Calculated properties

Formula; System; Method; Remark; Result
non-crystalline SiO2 carrying 4.1 OH per nm² of surface; "C atom (in a molecule with no bond to the surface; bonded to 3 H and N; one of 6 alike) of intact adsorbed SiH(NMe2)3, surface coverage 0.69 nm⁻²"; r2SCAN+rVV10; "one small patch, and a learned potential made the glass; the surface is metastable, as it has a lower form"; "shortest bond length C-H 1.09 Å; longest bond length C-H 1.10 Å; bond length C-N 1.47 Å; height above the adsorbate-free surface's top heavy atom -0.5 Å"
InGaZnO4 in non-crystalline form; reaction Zn-O + H2O → Zn-OH + H-O of one molecule with one Zn-O bond, at one representative 1.89 Å Zn–O bond, attacked Zn coordinated by 4 O, leaving O by 2 Ga and 1 Zn at 114° and 128° to that bond; transition-state theory on r2SCAN+rVV10; "not checked against measurements; a learned potential made the glass; other bonds change too; may be several orders of magnitude too high; the search is unsure in glasses with a metal; the attacked bond doesn't fully break; no tunnelling or back reaction"; log10 of the rate per bond in s⁻¹ (in equilibrium with the gas at 1 bar, 25 °C) -14.9
SiH4 on unpassivated, bare W(110); intact molecule, surface coverage 0.88 nm^-2; RPBE; "the same calculation in r2SCAN+rVV10 missed its lab check; partly dissociated, with a bond stretched by over 18%; at best metastable, as a reacted form is lower in r2SCAN+rVV10"; adsorption energy (negative if bound) -2.18 eV
Rh(111) surface under thermal ALD of Rh with [RhCl(PF3)2]2 and (CH3)3CNH2 supplied in turn; doses: 10 Pa for 2 s then 100 Pa for 10 s, with 5 s purges; a mean-field microkinetic model on rev-vdW-DF2 (worse than guessing on published processes); "this model missed its lab check; no growth of Rh; that may be false, as this functional puts deposition too far uphill; not yet steady"; net Rh growth per cycle (200 °C) 0.00 atoms/nm²